{"compound": "ordered Ga0.75Al0.25N", "space_group": "I-42m", "system": "-4.5% strain along [001], no Poisson relaxation", "method": "HSE06+BSE", "refractive index at 589 nm with excitons": 2.300}
{"compound": "ordered Sr2MgSb0.5As1.5", "space_group": "Cm", "method": "DFT (PBEsol)", "longitudinal speed of sound in a polycrystal [km/s]": 4.188, "transverse speed of sound in a polycrystal [km/s]": 2.435, "elastic Debye temperature [K]": 260.8}
{"compound": "AlAsBGa2Sb3", "space_group": "Pm", "method": "DFT (r2SCAN)", "volume [Å³/atom]": 24.5}
{"compound": "AsBaGa", "space_group": "P3m1", "method": "hybrid DFT (HSE06)", "computed smallest direct gap [eV]": 0.978}
{"compound": "In2S2Te", "space_group": "I41md", "method": "DFT-LDA", "computed band gap [eV]": 1.49}
{"compound": "Cs2HfI6", "space_group": "Fm-3m", "method": "DFT (r2SCAN)", "remark": "without LO-TO splitting", "top optical phonon [cm-1]": 150}
{"compound": "ordered RbNaSe0.5Te0.5", "space_group": "P4mm", "method": "DFT (PBEsol)", "computed band gap [eV]": 1.84}
{"compound": "Al3BN3Sb", "space_group": "P3m1", "method": "r2SCAN+rVV10", "remark": "without LO-TO splitting", "top optical phonon [cm-1]": 1113}
{"compound": "MnTe4Zn3", "space_group": "P-42m", "method": "HISS", "largest spin moment on one atom [μB]": 4.661}
{"compound": "AlCaCu", "space_group": "P-6m2", "method": "DFT-LDA", "volume [Å³/atom]": 19.9}
{"compound": "NiRhZr6", "space_group": "Pm-3", "system": "same cell size and shape as Nb6RhNi", "method": "DFT (r2SCAN)", "remark": "doubtful", "phonon-limited resistivity at 300 K [μΩ cm]": 75.8}
{"compound": "In7P2AsSb4", "space_group": "R3m", "method": "mBEEF", "remark": "doubtful: it includes the strain energy of another functional's geometry", "energy of formation [eV/atom]": -0.20}